La2Os2Be5I [No. 164] was studied in r²SCAN+rVV10, where its calculated bandgap energy equals 0.0 eV. Within HSE06, HgAu2SeS [No. 8] is found to have a calculated bandgap energy of 0.9 eV. Within HSE06, TiMoH4 [No. 166] is found to have a calculated bandgap energy of 0.0 eV. KSrNbO4 [No. 2] was studied in r2SCAN, where its calculated bandgap energy equals 4.9 eV. Cu2PtCl6 [R-3] was studied in DD-r²SCANH with spin-orbit coupling, where its calculated bandgap energy equals 1.8 eV. Within HSE06, Na3AgSe2 [No. 167] is found to have a calculated bandgap energy of 2.7 eV. Within HSE06, Cs2Hg3Te4 [No. 132] is found to have a calculated bandgap energy of 0.9 eV. Within HSE06, FrAgAt2 [No. 119] is found to have a calculated bandgap energy of 2.2 eV. C5H10N2S2 [No. 15] was studied in r²SCAN+D4, where its calculated bandgap energy equals 3.7 eV. Within PBE, Na3InO3 [No. 2] is found to have a calculated bandgap energy of 1.6 eV. Within GW (G0W0@r²SCAN), LiBF4 [Cmcm] (start: r²SCAN) is found to have a calculated bandgap energy of 14.6 eV. Within HSE06, LiTiFeH6 [No. 216] is found to have a calculated bandgap energy of 1.4 eV. Within G0W0 with spin-orbit coupling, Tl3AsS3 [No. 160] is found to have a calculated bandgap energy of 1.8 eV. Within HSE06, Hf2ZrGeO8 [I-42m] is found to have a calculated bandgap energy of 6.0 eV. Cs2ThUO6 [No. 225] was studied in HSE06, where its calculated bandgap energy equals 3.6 eV. lutetium oxide hydroxide [No. 14] was studied in HSE06, where its calculated bandgap energy equals 5.9 eV.